crystal	symmetry	theory	n(589 nm) at 41° from c	RI at 589 nm (along b)	index of refraction at 589 nm along a principal axis tilted 26° from a
Ce2InBr8	C2/m	r2SCAN+U shifted to the HSE06 gap	1.88	1.99	2.19